DFT results

Crystal, Symmetry, Case, Method, Result
Zn2CdHgS3Se, Pm, ε_biax = +2.4% in the (001) plane, RS-DDH, calculated Eg^dir 1.576 eV
In4SnO8, C2/m, -2.4% uniaxial strain along [001], PBEsol, calculated Eg^dir 1.135 eV
Cd2Si2PSbAs2, C2, "+2% uniaxial strain along [010], other dimensions held", r2SCAN0, calculated Eg^dir 2.057 eV; strain energy per atom 3.282 meV per atom; uniaxial normal stress (compression negative) 2.143 GPa
Al2B3N5, R3m, 10 GPa, r2SCAN, calculated Eg^dir 4.333 eV